{"formula": "Ge", "case": "Sn_Ge-V_Ge complex", "xc": "HSE06", "complex binding energy (> 0 is attractive) for p-type limit, EF = Ev [eV]": 0.76, "complex binding energy (> 0 is attractive) for EF = Ev + Eg/2 [eV]": 0.92, "complex binding energy (> 0 is attractive) for n-type limit, EF = Ec [eV]": 0.72, "complex binding energy (> 0 is attractive) for neutral pair from neutral constituents [eV]": 0.76}
{"formula": "cubic TaC", "sg": "Fm-3m, cubic", "case": "vacancy-mediated vanadium diffusion on the Ta sublattice, rock-salt", "xc": "r2SCAN", "remark": "The lowest form has the vacancy as far from the guest as the definition allows, so they may repel, and be kept together only by the definition", "three-dimensional migration energy [eV]": 4.89, "highest saddle-point energy for solute jumps [eV]": 3.78}
{"formula": "Cu0.875Ag0.125GaSe2", "sg": "I-42d, tetragonal", "case": "randomly substituted solid solution", "xc": "r2SCAN", "mean atomic volume [Å3/atom]": 22.2}
{"formula": "Sr3GaN3", "sg": "P63/m", "case": "Li on Sr's site", "xc": "r2SCAN with HSE06 band edges", "number of unpaired electrons per defect of charge 0": 1, "number of unpaired electrons per defect of charge -1": 0.00}